Simulation summary

r2SCAN predicts that cubic Nd₃Os₄Ge₁₃ [Pm-3n] has a shear modulus of 68.4 GPa, a Young's modulus of 173 GPa, a Poisson ratio of 0.27, a density of 9.35 g/cm³, a hydrostatic bulk modulus of 124 GPa and a universal anisotropy index of 0.00.
r2SCAN gives monoclinic La₃Fe₂ [C2/m] a shear modulus of 12.0 GPa, a Young's modulus of 31.8 GPa, a Poisson ratio of 0.32, a density of 6.27 g/cm³, a hydrostatic bulk modulus of 30.0 GPa and a universal anisotropy index of 0.54.
r2SCAN predicts that Y6SnP2Se3 [C2/m] has a shear modulus of 48.5 GPa, a Young's modulus of 120 GPa, a Poisson ratio of 0.24, a density of 5.31 g/cm³, a hydrostatic bulk modulus of 76.1 GPa and a universal anisotropy index of 0.71.
r2SCAN gives tetragonal HfPt₅Al [P4/mmm] a shear modulus of 95.7 GPa, a Young's modulus of 250 GPa, a Poisson ratio of 0.31, a density of 17.4 g/cm³, a hydrostatic bulk modulus of 215 GPa and a universal anisotropy index of 0.24.
r2SCAN gives ScNiGa4 [Cmcm] a shear modulus of 50.9 GPa, a Young's modulus of 131 GPa, a Poisson ratio of 0.29, a density of 6.71 g/cm³, a hydrostatic bulk modulus of 104 GPa and a universal anisotropy index of 0.45.
r2SCAN+U predicts that NiMnV2O7 [C2] has a shear modulus of 33.1 GPa, a Young's modulus of 90.7 GPa, a Poisson ratio of 0.37, a density of 4.05 g/cm³, a hydrostatic bulk modulus of 113 GPa and a universal anisotropy index of 0.91.
r2SCAN+rVV10 predicts that triclinic (C₂H₁₀N₂)(C₄H₂O₄) [P-1] has a shear modulus of 8.2 GPa, a Young's modulus of 22.5 GPa, a Poisson ratio of 0.37, a density of 1.54 g/cm³, a hydrostatic bulk modulus of 24.3 GPa and a universal anisotropy index of 8.1.
r2SCAN predicts that orthorhombic WCo₂Rh [Cmcm] has a shear modulus of 129 GPa, a Young's modulus of 333 GPa, a Poisson ratio of 0.29, a density of 13.4 g/cm³, a hydrostatic bulk modulus of 263 GPa and a universal anisotropy index of 0.18.
r2SCAN gives SrLa2PtO6 [P21/c] a shear modulus of 44.6 GPa, a Young's modulus of 121 GPa, a Poisson ratio of 0.36, a density of 7.45 g/cm³, a hydrostatic bulk modulus of 138 GPa and a universal anisotropy index of 1.1.
r2SCAN gives tetragonal Mn₂Co₂Ni₂InGa [P-4m2] a shear modulus of 85.4 GPa, a Young's modulus of 217 GPa, a Poisson ratio of 0.27, a density of 8.66 g/cm³, a hydrostatic bulk modulus of 159 GPa and a universal anisotropy index of 1.1.
r2SCAN predicts that rhombohedral Ni₂RhSi₄ [R-3m] has a shear modulus of 71.8 GPa, a Young's modulus of 190 GPa, a Poisson ratio of 0.32, a density of 5.91 g/cm³, a hydrostatic bulk modulus of 178 GPa and a universal anisotropy index of 1.9.
r2SCAN+rVV10 gives tetragonal PuCl₄F [I4/m] a shear modulus of 11.0 GPa, a Young's modulus of 27.0 GPa, a Poisson ratio of 0.23, a density of 4.20 g/cm³, a hydrostatic bulk modulus of 10.4 GPa and a universal anisotropy index of 6.0.
r2SCAN predicts that tetragonal MgGaRhO₄ [P4₁22] has a shear modulus of 72.4 GPa, a Young's modulus of 192 GPa, a Poisson ratio of 0.33, a density of 5.76 g/cm³, a hydrostatic bulk modulus of 186 GPa and a universal anisotropy index of 0.46.
r2SCAN+rVV10 predicts that monoclinic AuInSb₂ [P2/m] has a shear modulus of 14.9 GPa, a Young's modulus of 40.3 GPa, a Poisson ratio of 0.36, a density of 8.87 g/cm³, a hydrostatic bulk modulus of 42.0 GPa and a universal anisotropy index of 10.
r2SCAN predicts that trigonal Na₂SnTeO₆ [P-31c] has a shear modulus of 21.4 GPa, a Young's modulus of 58.3 GPa, a Poisson ratio of 0.36, a density of 4.88 g/cm³, a hydrostatic bulk modulus of 60.7 GPa and a universal anisotropy index of 5.8.
r2SCAN gives Hf2Ir3Si [R-3m] a shear modulus of 118 GPa, a Young's modulus of 306 GPa, a Poisson ratio of 0.30, a density of 16.7 g/cm³, a hydrostatic bulk modulus of 252 GPa and a universal anisotropy index of 0.56.